compound; space group; case; method; electron affinity [eV]
Ba7SrTi8O24; I4mm; (100) surface, ending in half a plane of Ti8O16 over Ba7SrO8, from the bulk band edges; r2SCAN; 3.27
(110)-oriented monoclinic ZnSiO3 pyroxene surface; -; top layer O, then Zn, from the bulk band edges; HSE06; 3.69
Ge3Si; P-4m2; (001) surface, ending in Ge over Si, from the bulk band edges; r2SCAN; 4.20
(100)-oriented CaFe2O4-type Ga2CaO4 surface; -; top layer Ca, then O, from the bulk band edges; HSE06; 0.94
(110)-oriented Al4Mn3YO12 surface; Im-3, cubic; top layer 2 O, then O, from the bulk band edges; r2SCAN+U; 4.52
(011)-oriented CuGd2RbSe4 surface; Cmcm, orthorhombic; top layer Se, then Rb and Gd, from the bulk band edges; HSE06; 2.75
(001)-oriented ordered Cd0.5Zn0.5Te surface; P-4m2, tetragonal; top layer a half-occupied layer of Cd, then Te, from the bulk band edges; r2SCAN+rVV10; 3.73
Ba5V3O12F; P63/m; (10-10) surface, ending in BaO2 over Ba2O, from the bulk band edges; HSE06; 0.88
(31-3)-oriented ordered Mg0.5Hg0.5S surface; Cm, monoclinic; top layer MgHgS2, then MgHgS2, from the bulk band edges; HSE06; 4.41
(110)-oriented CuN2H6Br surface; C2/c, monoclinic; top layer 2 H, then Br, from the bulk band edges; HSE06; 1.87
(10-10)-oriented hexagonal antiperovskite Ba3SbN surface; -; top layer Sb, then Ba, from the bulk band edges; HSE06; 1.94
Mg4Se3S; Pmn21; (100) surface, ending in Mg2SeS over Mg2Se2, from the bulk band edges; HSE06; 2.98